Simulation summary

ordered MoS₀.₅Te₁.₅ (C2/m), two-dimensional (2D) nanosheet, 1 layer by r²SCAN+rVV10 (remark: doubtful) => electron affinity (EA) 4.25 eV